DFT results

[LDA on r2SCAN+rVV10 geometries] unsupported 8-cation-layer (011) slab cleaved from ferroelectric o-ZrO2 (Pca21), polarization along c, NH3 adsorbed on both sides, 1 per side per 38 Å² surface cell (remark: not checked against measurements; includes the effect of the field from its faces' net charge; the bare film is only metastable; it may have no barrier to the lower form; only metastable): binding energy per adsorbed NH3 relative to the pristine film (negative for favorable binding) = -1.445 eV
[LDA on r2SCAN+rVV10 geometries] unsupported (101) nanosheet comprising 3 cationic layers of t-HfO2 (P42/nmc), orientation given for a 3.6 × 3.6 × 5.2 Å bulk cell, top and bottom each with 4 × (O exchanged for 2 F) per 45 Å² (remark: not checked against measurements; the bare film is only metastable; it may have no barrier to the lower form; only metastable): ΔE_rxn per O exchanged for 2 F (clean-slab reference, HF consumed, H2O formed, negative if favored) = -1.589 eV